Computed values

PdSe2/PtSSe vdW heterojunction by r²SCAN+rVV10 with HSE06 band edges => electron barrier from the lower sheet into the upper 0.175 eV
In2Se3-tet/ZrNI vdW heterojunction by r²SCAN+rVV10 with HSE06 band edges => electron barrier from the lower sheet into the upper 0.241 eV